According to HSE06-D3(BJ)//r2SCAN+rVV10, the etch step (*Si)2(*SiF)SiF + HF(g) → (*Si)(*SiF)SiF2 + *SiH (HF breaking the Si-Si back bond; doped with P; P in place of a subsurface Si, two bonds from the site) on Si(100)-(2×1):F with one F per dimer atom (lateral cell size: 1.18 nm²) (remark: not checked against measurements; a state is metallic, and so sensitive to the k-mesh; its electronic state is in doubt) has an energy change on adsorption of the intact reactant (negative if bound) of -0.35 eV and a reaction energy at the most favourable site found (product relative to separated reactants) of -0.57 eV.

At the HSE06-D3(BJ)//r2SCAN+rVV10 level, the etch step (*O)3Si(OH) + HF(g) → (*O)2SiF(OH) + *OH (HF breaking the Si-O back bond, with a neighbouring group of the surface as the proton's relay) on OH-terminated a-SiO<sub>2</sub>, 4.1 OH/nm² (Si site with initial Si–O bond lengths of 1.59, 1.61, 1.64 and 1.65 Å, cell area 1.45 nm²) (remark: not checked against measurements; one patch of a glass that a learned potential made; one site of one small amorphous model; the surface is metastable, as it has a lower form) shows an energy of adsorption before the reaction step (negative if bound) of -0.74 eV, an energy change from the separated reactants to the product of -1.23 eV and a reaction energy relative to the separated reactants, at the most favorable site found of -1.36 eV.